DFT results

Calculations on calcium at the magnesium position (CaMg) in magnesium platinum oxide (MgPt3O6) (Cmmm) (1 in 6) with DD-PBE0 yield a calculated largest E_g near the Fermi energy of 0.858 eV and a calculated HOMO-LUMO energy gap ΔE_HL of 0.858 eV.

With DFT (LDA), we obtain for selenium at the tellurium position (SeTe) in cadmium aluminum bismuth telluride (CdAlBiTe) (R3m) (1 in 7) a calculated largest E_g near the Fermi energy of 0.241 eV and a calculated HOMO-LUMO energy gap ΔE_HL of 0.241 eV.

With BEEF-vdW, we obtain for RbCl (R3m) a calculated largest E_g near the Fermi energy of 4.861 eV and a calculated HOMO-LUMO energy gap ΔE_HL of 4.861 eV. Experiment gives RbCl (NaCl type, Fm-3m) a band gap of 8.2 eV.

With PBEsol+D3, we obtain for sodium at the magnesium position (NaMg) in Cd3MgS2Se2 (R3m) (1 in 4) a calculated largest E_g near the Fermi energy of 1.145 eV and a calculated HOMO-LUMO energy gap ΔE_HL of 0.000 eV.